DFT results

formula & symmetry & case & method & ω at 50% κ$_{ph}$ accumulation [cm⁻¹] & ω at 90% κ$_{ph}$ accumulation [cm⁻¹] \\
\hline
V$_{2}$Ga$_{2}$O$_{7}$ & C2/c, monoclinic & temperature: 600 K & r²SCAN+U & 68 & 381 \\